First-principles data

We ran ωB97X-D3(BJ) on gaseous Se(NEtMe)(OH)⁺ (doublet, cation of: (ethylmethylamido)(hydroxo)selenium) (remark: the ion is at best metastable) and found that its Se–N interatomic distance is 1.775 Å, its Se–O interatomic distance is 1.739 Å and its θ_N-Se-O is 100 deg. We ran ωB97X-D3(BJ) on gaseous Se(NH2) (name: amidoselenium) and found that its Se–N interatomic distance is 1.775 Å.